DFT results

tetragonal Cu₂Nb₃ (I4/mmm, #139) | r2SCAN+D3(BJ)-ATM | density of states within about 0.4 eV of the Fermi level: 0.564 states/eV per atom
orthorhombic Ca₂SiSe₄ (Ama2, #40) | PBEsol | static permittivity: 13.2
InGaSSe (P3m1), +1.5% biaxial strain in the (0001) plane, other dimensions held | r2SCAN+D3(BJ) | energy relative to the unstrained cell: 3.689 meV/atom | mean in-plane stress, positive in tension: 1.452 GPa
NbHfB2 (Amm2), on the lattice of NbWB2 | vdW-DF3-opt1 | computed band gap: 0.00 eV
orthorhombic Sn₂VTiO₈ (Immm, #71) | PET-OMat-S (machine-learned potential) | volume: 11.6 Å³ per atom
tetragonal RhCo₄ (I4/m, #87), (001)-plane biaxial strain: +1% | PBEsol | lowest optical phonon at the zone centre (negative if imaginary): 162.9 cm⁻¹
rhombohedral Ge₉Si (R3m, #160) | PET-OMat-S (machine-learned potential) | volume: 23.5 Å³ per atom
cubic Sn₂Ti₆O (Fm-3m, #225) | r2SCAN+rVV10 | density of states within about 0.2 eV of the Fermi level: 1.216 states/eV per atom
NaNiO2 (P21/c), +3% shear strain between [100] and [010] | GAM | computed band gap: 0.00 eV
orthorhombic HfCdCu₂Se₂Te₂ (Fmm2, #42), (001) biaxial strain, ε∥ = +1%, ε⊥ = 0 | PBEsol (remark: doubtful) | static permittivity: 13.8
tetragonal Pd₄Ru₃CoSi₄ (I-42m, #121) | PBEsol | energy of formation: -0.41 eV per atom
tetragonal Al₄AsSb₃ (I-42m, #121) | vdW-DF-cx | volume: 27.8 Å³ per atom